DFT results

## bare (0001) face of ruthenium, reaction Hf(NMe2)4 → C8H23HfN4* + H* (by C-H scission; Hf(NMe2)4 = tetrakis(dimethylamido)hafnium) at a full inhibitor layer of (diethylamino)trimethylsilane (bound by SiMe3(NEt2) → SiC7H18N* + ½ H2; 1.9 per nm²), less one molecule per cell,, 1.57 nm² cell
r²SCAN+rVV10 results
remark: an unconfirmed saddle
Bader charge of the reacting Ru atom at the transition state: 0.04 e
Bader charge of the reacting C atom at the transition state: 0.22 e
Bader charge of the reacting H atom at the transition state: -0.04 e

## a-HfO2 with a surface OH coverage of 6.7 per nm², reaction [C2H2N3]* + HfCp(NMe2)3 → NMe2* + [C2H2N3]Hf(C5H5)(NMe2)2* (HfCp(NMe2)3 = (cyclopentadienyl)tris(dimethylamido)hafnium) at a full inhibitor layer of 1,2,4-triazole (bound by triazole + OH* → C2H2N3* + H2O; 4.2 per nm²), less one molecule per cell,, 1.19 nm² cell, gas at 10 Pa
transition-state theory on ωB97M-V//r²SCAN+rVV10 results
remark: not checked against measurements; an unconfirmed saddle; one patch of a glass that a learned potential made; the product can fall back, so it assumes a further step that takes 1 s; with estimated vibrations
log10 of the net rate per site in s⁻¹, ignoring competing reactions (150 °C): -11.1
log10 of the net rate per site in s⁻¹, ignoring competing reactions (250 °C): -11.9
log10 of the net rate per site in s⁻¹, ignoring competing reactions (350 °C): -13.0

## amorphous SiO2 with 4.1 OH per nm², reaction Si(OH)(OtBu)3 → C12H27O4Si* + H* (by O-H scission, and then H2O leaves to the gas; Si(OH)(OtBu)3 = tris(tert-butoxy)(hydroxy)silane) at a full inhibitor layer of (dimethylamino)trimethylsilane (bound by SiMe3(NMe2) + H* → SiC3H9* + C2H7N; 2.8 per nm²), 1.45 nm² cell
r²SCAN+rVV10 results
remark: not checked against measurements; one patch of a glass that a learned potential made; the slab has a lower form
reaction energy (from the separated reactants to the adsorbed products): 1.96 eV
reaction energy (from the separated reactants to the separated products): 2.13 eV

## TiN(100) (clean surface), ZrCl4 adsorbed on a full inhibitor layer of aniline (bound by aniline → C6H6N* + ½ H2; 4.5 per nm²), 1.78 nm² cell, gas at 10 Pa
transition-state theory on r²SCAN+rVV10 results
remark: not checked against measurements; with estimated vibrations
log10 of the equilibrium fractional coverage by the intact molecule, ignoring reactions (250 °C): -10.7

## bare (110) face of tungsten, reaction MoCp2H2 → MoH(C5H5)2* + H* (MoCp2H2 = bis(cyclopentadienyl)dihydridomolybdenum) at a full inhibitor layer of aniline (bound by aniline → C6H6N* + ½ H2; 2.7 per nm²), less one molecule per cell,, 1.48 nm² cell
optB88-vdW//r²SCAN+rVV10 results
remark: not checked against measurements; from a constrained structure, not a true saddle
transition-state energy (relative to the separated reactants): -1.00 eV
activation barrier (from the adsorbed state): 0.56 eV
shift of the transition-state energy by the inhibitor (inhibited less uninhibited surface, each at its best site): 3.26 eV